Computed values

At the r²SCAN+rVV10 level, Y2ReAl3 (R-3m) shows a modulus of rigidity (G) of 69 GPa and a Young's modulus of 172 GPa.
According to DFT-r2SCAN, Ba2SrAs2O8 (No. 166) has a modulus of rigidity (G) of 37 GPa and a Young's modulus of 97 GPa.
According to DFT-r2SCAN, the hafnium nickel nitride Hf4NiN2 (No. 63) has a modulus of rigidity (G) of 124 GPa and a Young's modulus of 311 GPa.
According to DFT-r2SCAN, the terbium titanium nitride TbTi4N6 (No. 63) has a modulus of rigidity (G) of 159 GPa and a Young's modulus of 391 GPa.